## trigonal GaInAlB<sub>3</sub>N<sub>3</sub>P<sub>3</sub> (No. 143)
MS2 results
remark: doubtful: it includes the strain energy of another functional's geometry
energy of mixing from Al2GaB3N3P3 and In2GaB3N3P3 in the P31m structure: -9.075 meV/atom